| crystal | symmetry | case | method | result |
|---|---|---|---|---|
| Zr3Ti2Se10 | C2/m | - | rev-vdW-DF2 | mean density of states in a window of roughly ±0.4 eV centred on EF 0.270 states/eV per atom |
| hexagonal AlFe₃Ge₂ | P6/mmm | alternating spin-up and spin-down (0001) planes | DFT (r2SCAN) | mean density of states in a window of roughly ±0.4 eV centred on EF 0.390 states/eV per atom; maximum local spin moment 2.201 μ_B; ΔE relative to the FM-initialized calculation -34.82 meV per Fe atom |